First-principles data

We ran HSE on a neutral V_Te center (site 2 of 2) in Zn2STe (space group #160) (32-atom supercell, elemental reference states) (remark: doubtful: it includes the strain energy of another functional's geometry) and found that its E_f is 2.85 eV. When a neutral Nb vacancy (site 2 of 5) in TiNb14Al (space group P4/mmm) (32-atom cell, from the pure elements) is calculated with HSE (remark: doubtful: it includes the strain energy of another functional's geometry), the E_f is 1.95 eV.